Calculated properties

YPtGe2 (space group Immm, orthorhombic) by DFT (r2SCAN) -> mean Bader basin volume V_Bader of Y 15.6 Å³, mean Bader basin volume V_Bader of Pt 23.5 Å³, mean Bader basin volume V_Bader of Ge 19.1 Å³
IrPt2Ag (space group R-3m) by DFT (r2SCAN) -> mean Bader basin volume V_Bader of Ir 14.7 Å³, mean Bader basin volume V_Bader of Pt 16.0 Å³, mean Bader basin volume V_Bader of Ag 14.8 Å³
ordered Zr0.5Ti1.5Co (space group Cmcm, orthorhombic) by DFT (r2SCAN) -> mean Bader basin volume V_Bader of Zr 17.0 Å³, mean Bader basin volume V_Bader of Ti 12.8 Å³, mean Bader basin volume V_Bader of Co 19.2 Å³
ScTiRuO6 (space group P-31c, trigonal) by DFT (r2SCAN) -> mean Bader basin volume V_Bader of Sc 8.7 Å³, mean Bader basin volume V_Bader of Ti 6.7 Å³, mean Bader basin volume V_Bader of Ru 9.7 Å³, mean Bader basin volume V_Bader of O 12.4 Å³